amorphous In-Ga-Zn oxide (In:Ga:Zn = 1:3:6), Ga atom (bonded to 4 O; 3.43 Å from the defect) at two interstitial H from a split H2 (charge 0; as one H on metal and a hydroxyl; the metals nearest to either H are Zn at 1.7 Å, Zn at 1.8 Å, Ga at 2.3 Å, Zn at 2.5 Å and In at 2.7 Å)
functional: LAK on r2SCAN geometries
remark: such values missed their lab check; a learned potential made the glass; the sign means little, as η is near 1
gallium-71 quadrupolar coupling C_Q: -12.6 MHz

amorphous In-Ga-Zn-O (In:Ga:Zn = 2:3:1), Ga atom (with a share of the trapped electrons; neighbours O at 1.91, 1.93 and 1.98 Å; nearest metal Zn at 2.46 Å; 1.99 Å from the defect) at an O vacancy holding one H (charge -1; as H on metal; the missing O was bonded to 1 In, 2 Ga and 1 Zn; nearest metals Zn at 1.6 Å, Ga at 2.0 Å, Ga at 2.1 Å, In at 2.5 Å and Ga at 2.9 Å)
functional: LAK on r2SCAN geometries
remark: such values missed their lab check; a learned potential made the glass; it may ionize in a larger cell; metals trap two of the electrons, and in HSE06 such forms are almost never as stable as charge +1
gallium-71 quadrupolar coupling C_Q: -28.4 MHz
asymmetry parameter η of the electric field gradient tensor: 0.36

amorphous In-Ga-Zn oxide (In:Ga:Zn = 1:3:2), Ga atom (bonded to 4 O at 1.86 to 1.94 Å), defect-free, quenched sample 6
functional: HSE06 on r2SCAN geometries
remark: such values missed their lab check; a learned potential made the glass
gallium-71 quadrupolar coupling C_Q: 26.3 MHz

amorphous In-Ga-Zn-O (In:Ga:Zn = 1:1:2), Ga atom (neighbours O at 1.82, 1.83, 1.84 and 1.98 Å; nearest metal Ga at 2.78 Å; 1.79 Å from the defect) at an O vacancy (charge +2; the missing O was bonded to 1 In and 2 Ga; nearest metals Ga at 1.8 Å, In at 2.4 Å, Ga at 2.7 Å, Ga at 3.2 Å and In at 3.6 Å)
functional: r2SCAN
remark: such values missed their lab check; a learned potential made the glass
gallium-71 quadrupolar coupling C_Q: 27.5 MHz
asymmetry parameter η of the electric field gradient tensor: 0.41

amorphous ternary oxide containing gallium and zinc in a mole ratio of 2 to 1, Ga atom (bonded to 4 O; 2.13 Å from the defect) at an O vacancy holding one H (charge +1; as H on metal; the missing O was bonded to 2 Ga and 1 Zn; nearest metals Ga at 1.6 Å, Zn at 1.9 Å, Ga at 2.1 Å, Zn at 3.4 Å and Zn at 3.7 Å)
functional: LAK on r2SCAN geometries
remark: such values missed their lab check; a learned potential made the glass
gallium-71 quadrupolar coupling C_Q: 20.9 MHz

amorphous In-Ga-Zn oxide (In:Ga:Zn = 1:4:1), Ga atom (bonded to 4 O; 3.40 Å from the defect) at interstitial H (charge -1; as H on metal; nearest metals Zn at 1.7 Å, In at 1.8 Å, Ga at 2.8 Å, Ga at 2.9 Å and Ga at 3.4 Å)
functional: HSE06 on r2SCAN geometries
remark: such values missed their lab check; a learned potential made the glass; usually not the lowest form at this charge
gallium-71 quadrupolar coupling C_Q: 15.3 MHz

amorphous Ga-Zn oxide (Ga:Zn = 5:1), Ga atom (bonded to 5 O; 3.82 Å from the defect) at interstitial H (charge -1; as a hydroxyl; nearest metals Zn at 2.5 Å, Ga at 2.5 Å, Ga at 2.5 Å, Ga at 2.6 Å and Ga at 2.8 Å)
functional: r2SCAN
remark: such values missed their lab check; a learned potential made the glass; metals trap two of the electrons; includes a lasting rearrangement of the glass
gallium-71 quadrupolar coupling C_Q: 11.3 MHz
asymmetry parameter η of the electric field gradient tensor: 0.26

amorphous ternary oxide containing indium and gallium in a mole ratio of 1 to 2, Ga atom (bonded to 4 O at 1.83 to 1.95 Å), quenched, defect-free, sample ID 3
functional: HSE06 on r2SCAN geometries
remark: such values missed their lab check; a learned potential made the glass
gallium-71 quadrupolar coupling C_Q: 23.5 MHz

amorphous ternary oxide containing gallium and zinc in a mole ratio of 1 to 2, Ga atom (bonded to 4 O; 3.30 Å from the defect) at interstitial H (charge -1; as a hydroxyl; nearest metals Ga at 2.5 Å, Zn at 2.6 Å, Ga at 2.7 Å, Zn at 2.7 Å and Zn at 2.7 Å)
functional: LAK on r2SCAN geometries
remark: such values missed their lab check; a learned potential made the glass; metals trap two of the electrons, and in HSE06 such forms are almost never as stable as charge +1
gallium-71 quadrupolar coupling C_Q: 16.8 MHz

amorphous ternary oxide containing indium and gallium in a mole ratio of 1 to 5, Ga atom (bonded to 4 O; 3.56 Å from the defect) at interstitial H (charge +1; as a hydroxyl; nearest metals Ga at 2.4 Å, Ga at 2.5 Å, Ga at 2.6 Å, Ga at 2.8 Å and Ga at 3.1 Å)
functional: HSE06 on r2SCAN geometries
remark: such values missed their lab check; a learned potential made the glass; includes a lasting rearrangement of the glass
gallium-71 quadrupolar coupling C_Q: 15.7 MHz

amorphous In-Ga oxide (In:Ga = 1:1), Ga atom (neighbours O at 1.83, 1.86, 1.86 and 1.89 Å; nearest metal Ga at 3.16 Å; 3.61 Å from the defect) at interstitial H (charge +1; as a hydroxyl; nearest metals Ga at 2.5 Å, In at 2.7 Å, In at 2.7 Å, Ga at 2.8 Å and In at 3.1 Å)
functional: LAK on r2SCAN geometries
remark: such values missed their lab check; a learned potential made the glass
gallium-71 quadrupolar coupling C_Q: -16.0 MHz
asymmetry parameter η of the electric field gradient tensor: 0.62

amorphous ternary oxide containing indium and gallium in a mole ratio of 2 to 1, Ga atom (bonded to 5 O; 3.92 Å from the defect) at an O vacancy holding one H (charge -1; as H on metal; the missing O was bonded to 1 In and 2 Ga; nearest metals In at 1.7 Å, Ga at 1.9 Å, Ga at 2.4 Å, In at 3.2 Å and Ga at 3.4 Å)
functional: LAK on r2SCAN geometries
remark: such values missed their lab check; a learned potential made the glass; it may ionize in a larger cell; metals trap two of the electrons, and in HSE06 such forms are almost never as stable as charge +1
gallium-71 quadrupolar coupling C_Q: 12.5 MHz

amorphous Ga2O3, Ga atom (bonded to 4 O; 2.82 Å from the defect) at interstitial H (charge -1; as H on metal; nearest metals Ga at 1.5 Å, Ga at 2.2 Å, Ga at 2.7 Å, Ga at 2.8 Å and Ga at 2.9 Å)
functional: r2SCAN
remark: such values missed their lab check; a learned potential made the glass; usually not the lowest form at this charge
gallium-71 quadrupolar coupling C_Q: -10.9 MHz
asymmetry parameter η of the electric field gradient tensor: 0.20

amorphous In-Ga-Zn-O (In:Ga:Zn = 1:2:1), Ga atom (bonded to 5 O at 1.82 to 2.28 Å), quenched, defect-free, sample ID 6
functional: HSE06 on r2SCAN geometries
remark: such values missed their lab check; a learned potential made the glass; the sign means little, as η is near 1
gallium-71 quadrupolar coupling C_Q: 26.8 MHz

amorphous In-Ga-Zn oxide (In:Ga:Zn = 3:2:1), Ga atom (bonded to 4 O; 2.69 Å from the defect) at an O vacancy (charge +2; the missing O was bonded to 1 Ga and 3 Zn; nearest metals Zn at 2.4 Å, Zn at 2.5 Å, Zn at 2.6 Å, Ga at 2.7 Å and In at 3.1 Å)
functional: HSE06 on r2SCAN geometries
remark: such values missed their lab check; a learned potential made the glass
gallium-71 quadrupolar coupling C_Q: 27.5 MHz

amorphous InGaZnO4 of low density (4.75 g/cm³), Ga atom (neighbours O at 1.81, 1.84 and 1.92 Å; H at 1.63 Å; nearest metal Zn at 2.95 Å; 1.63 Å from the defect) at an O vacancy with one H 4.1 Å away (charge +1; as H on metal; the missing O was bonded to 2 Ga and 1 Zn; the metals nearest to the vacant site are Zn at 2.0 Å, Ga at 2.5 Å, Ga at 3.3 Å, In at 3.6 Å and In at 3.7 Å)
functional: LAK on r2SCAN geometries
remark: such values missed their lab check; a learned potential made the glass; includes a lasting rearrangement of the glass
gallium-71 quadrupolar coupling C_Q: -19.5 MHz
asymmetry parameter η of the electric field gradient tensor: 0.82

amorphous In-Ga-Zn-O (In:Ga:Zn = 4:1:1), Ga atom (bonded to 4 O at 1.82 to 1.87 Å) (the 2nd highest in coupling of 3 such), quenched, defect-free, sample ID 5
functional: r2SCAN
remark: such values missed their lab check; a learned potential made the glass
gallium-71 quadrupolar coupling C_Q: 6.5 MHz
asymmetry parameter η of the electric field gradient tensor: 0.73

amorphous In-Ga-Zn-O (In:Ga:Zn = 1:1:4), Ga atom (bonded to 4 O; 3.16 Å from the defect) at an O vacancy holding one H (charge +1; as H on metal; the missing O was bonded to 1 In, 1 Ga and 2 Zn; nearest metals Ga at 1.8 Å, Zn at 2.0 Å, In at 2.5 Å, Zn at 2.6 Å and Ga at 3.2 Å)
functional: HSE06 on r2SCAN geometries
remark: such values missed their lab check; a learned potential made the glass
gallium-71 quadrupolar coupling C_Q: -9.2 MHz

amorphous Ga-Zn oxide (Ga:Zn = 1:1), Ga atom (bonded to 5 O at 1.86 to 2.08 Å), defect-free, quenched sample 4
functional: HSE06 on r2SCAN geometries
remark: such values missed their lab check; a learned potential made the glass
gallium-71 quadrupolar coupling C_Q: 7.1 MHz

amorphous In-Ga-Zn-O (In:Ga:Zn = 2:1:3), Ga atom (bonded to 4 O; 1.94 Å from the defect) at an O vacancy (charge +2; the missing O was bonded to 2 Ga and 2 Zn; nearest metals Ga at 1.9 Å, Zn at 2.4 Å, Ga at 2.4 Å, Zn at 2.5 Å and Zn at 3.6 Å)
functional: r2SCAN
remark: such values missed their lab check; a learned potential made the glass; includes a lasting rearrangement of the glass
gallium-71 quadrupolar coupling C_Q: 27.1 MHz
asymmetry parameter η of the electric field gradient tensor: 0.57